diamond cubic elemental silicon, aluminum on a lattice site complexed with boron on a lattice site, charge -1, spin 1/2, about C3v symmetry, nucleus: Si with 4 Si at 2.36 to 2.37 Å, 5.75 Å from the atom with the most spin, mean of 3 alike by HSE06 hybrid DFT (remark: probably depends on the cell's size; the isotropic part lacks core polarization) => isotropic HFCC of ²⁹Si -3.15 MHz, ²⁹Si anisotropic HFCC A_aniso (A∥ = A_iso + 2A_aniso) -1.61 MHz
non-crystalline In–Ga–Zn oxide with [In]:[Ga]:[Zn] = 1:3:6, Ga atom (bonded to 4 O at 1.81 to 1.87 Å), defect-free, quenched sample 4 by r2SCAN meta-GGA (remark: such values missed their lab check; a learned potential made the glass) => quadrupole interaction constant C_Q of the ⁷¹Ga nucleus 6.5 MHz, quadrupole asymmetry parameter η 0.42
gaseous CF2ClCF2Cl, name: 1,2-dichlorotetrafluoroethane by ωB97M-V//ωB97X-D3(BJ) (remark: not checked against measurements; DFT may falsely share the charge between the ion's pieces) => adiabatic ionization energy (the cation is much stretched) 11.44 eV
diamond-cubic Ge (space group Fd-3m), Pt on Ge's site, net spin 0 μB at charge 0 and 1 μB at charge -1 by HSE06 + one-dimensional multiphonon theory (remark: the spin is unsure; the carrier changes its orbital on the way; from an extrapolated curve; such values missed their lab check badly, and real capture can be far faster) => direct multiphonon-emission cross section for conduction-band electron capture at 300 K, q = 0 2.3e-17 cm², direct multiphonon-emission cross section for conduction-band electron capture at 150 K, q = 0 6e-19 cm², direct multiphonon-emission cross section for conduction-band electron capture at 450 K, q = 0 1e-16 cm², electron capture coefficient Cn at 300 K by direct multiphonon capture, initial charge state 0 5.8e-10 cm³/s, Ea of the electron capture cross section around 300 K, defect initially in charge state 0 0.11 eV